With DFT-r2SCAN, we obtain for the Al_Si substitutional defect at the coincidence interface formed by the Si-terminated (111) surfaces of NiSi₂ and zinc-blende SiC (substituting for Si 2.5 Å from the interface plane, one solute atom per 1.13 nm², matched at 9:13 surface cells, rotated by 13.9°, SiC strained by 2.9% and 2.9%) (remark: not checked against measurements; an idealized interface, with no sites tried inside the SiC) a segregation energy from a substitutional site in bulk NiSi2 (negative if bound) of 0.30 eV.
Calculations on P substituting for Si at the coincidence NiSi₂–TiN interface (Si-terminated NiSi₂(111), Ti-terminated TiN(111)) (one solute atom per 0.88 nm², matched at 7:12 surface cells, rotated by 10.9°, TiN strained by -2.8% and -2.8%) with DFT-PBEsol (remark: not checked against measurements; an idealized interface, with no sites tried inside the TiN) yield a segregation energy from a substitutional site in bulk NiSi2 (negative if bound) (most stable site) of -0.78 eV.
With DFT-PBEsol, we obtain for Mn substituting for Si at the coincidence interface of Si-terminated NiSi2(111) with O-terminated α-quartz SiO2(0001) (one solute atom per 0.88 nm², matched at 7:4 surface cells, rotated by 19.1°, SiO2 strained by 2.4% and 2.4%) (remark: not checked against measurements; an idealized interface, with no sites tried inside the SiO2; the partner has distorted) a segregation energy from a substitutional site in bulk NiSi2 (negative if bound) (most stable site) of 0.33 eV.
With DFT-r2SCAN, we obtain for NiSi₂ (fluorite, C1), Σ11 (113)[1-10] symmetric tilt GB, Co on Ni site (substituting on the most compressed Ni site, one solute atom per 0.72 nm²) (remark: not checked against measurements) a segregation energy from a substitutional site in bulk NiSi2 (negative if bound) of 0.23 eV.